DFT (PBEsol) gives cubic La<sub>3</sub>AlO (space group Pm-3m) a volume of 24.6 Å³/atom.

r2SCAN+D3(BJ)-ATM gives monoclinic PtPdSe<sub>4</sub> (space group C2/m) (biaxially strained by +0.75% in the (100) plane) a volume of 20.5 Å³/atom.

SCAN predicts that cubic Nb<sub>3</sub>Ru (space group Fm-3m) (under 5 GPa pressure) has a volume of 16.1 Å³/atom.

r2SCAN+rVV10 gives trigonal SrIrO<sub>6</sub>I (space group P312) a volume of 14.1 Å³/atom.

DFT (PBEsol) gives Ti3Zn2Ga (space group P4/mmm) (-0.75% biaxial strain in the (001) plane) a volume of 14.8 Å³/atom.

DFT (PBEsol) predicts that Ca6NiPd2In3 (space group Cmmm) has a volume of 23.7 Å³/atom.

GAM predicts that tetragonal NbCo<sub>2</sub>B<sub>2</sub> (space group I4/mmm) has a volume of 9.4 Å³/atom.

DFT (PBEsol) gives orthorhombic Ba<sub>2</sub>CaS<sub>3</sub> (space group Immm) a volume of 28.7 Å³/atom.

DFT (PBEsol) predicts that tetragonal Rh<sub>2</sub>NiAl<sub>3</sub> (space group P4/mmm) has a volume of 12.7 Å³/atom.

PBEsol+D3(BJ) predicts that orthorhombic CsAuS (space group Cmcm) has a volume of 29.7 Å³/atom.

HSE06 hybrid DFT gives orthorhombic ordered Sn<sub>0.1</sub>Si<sub>0.9</sub> (space group Imm2) a volume of 21.3 Å³/atom.

HSE06 hybrid DFT gives InGa2AlAs4 (space group Amm2) a volume of 24.3 Å³/atom.